DFT results

Ca1 N2 Zn2 [P-3m1], (0001)-oriented surface by r2SCAN → r2SCAN molecular adsorption energy of CH$_{4}$ -0.08 eV
ZnTiN2 [Pna21], (100) surface by r2SCAN → r2SCAN molecular adsorption energy of CH$_{4}$ -0.47 eV